DFT results

[r2SCAN] Ta2O5 (Pmmn), -1.6% biaxial strain in the (100) plane: first-shell O bond distance (max.) = 2.172 Å, out-of-plane strain ε⊥ for the (100) orientation = 1.225 %
[r2SCAN] Sr2ZnO3 (Pnma): first-shell O bond distance (max.) = 2.015 Å
[r²SCAN+rVV10] PbO (Pnma) (remark: doubtful): first-shell O bond distance (max.) = 2.354 Å
[r2SCAN] ZrGeO4 (Cmmm), -1.5% isotropic strain within the (010) plane: first-shell O bond distance (max.) = 2.122 Å, out-of-plane strain ε⊥ for the (010) orientation = 0.318 %
[HSE06] WO3 (Pbcm), uniaxial [100] strain of +1.5%: first-shell O bond distance (max.) = 1.885 Å
[r2SCAN] Mg3ZnO4 (C2/m), +0.8% biaxial strain in the (010) plane: first-shell O bond distance (max.) = 2.146 Å, out-of-plane strain ε⊥ for the (010) orientation = -0.400 %
[r²SCAN+D3(BJ)] β-SeO2: first-shell O bond distance (max.) = 1.808 Å
[PBEsol] AgTeO (P1), -2% isotropic strain within the (001) plane: first-shell O bond distance (max.) = 1.914 Å, out-of-plane strain ε⊥ for the (001) orientation = 2.775 %
[r2SCAN] TiGeO4 (Cmmm), pressurized to 10 GPa: first-shell O bond distance (max.) = 1.953 Å, change in cell volume = -3.752 %
[HSE06+D3] SO2 (P21), at 1.5 GPa: first-shell O bond distance (max.) = 1.424 Å, change in cell volume = -14.60 %
[r2SCAN] YSc5WO12 (P1), +2% isotropic strain within the (001) plane: first-shell O bond distance (max.) = 2.330 Å, out-of-plane strain ε⊥ for the (001) orientation = -1.849 %
[r²SCAN+D3(BJ)] ordered NbOI0.5Br1.5 (P1), uniaxial [010] strain of +2%: first-shell O bond distance (max.) = 2.057 Å, mean strain normal to the load axis = -0.547 %